orthorhombic Nd3SbO7 (Cmcm, #63) | r2SCAN meta-GGA (remark: has imaginary modes; without LO-TO splitting) | highest zone-center phonon: 758 cm⁻¹
orthorhombic BaAl2Te2Se2 (Cccm, #66) | r2SCAN+rVV10 (remark: without LO-TO splitting) | highest zone-center phonon: 404 cm⁻¹
monoclinic YVF7 (P2_1/c, #14) | r2SCAN+U (remark: without LO-TO splitting) | highest zone-center phonon: 718 cm⁻¹
A-site-ordered perovskite LaCu3Fe4O12 | r2SCAN+U (remark: without LO-TO splitting) | highest zone-center phonon: 589 cm⁻¹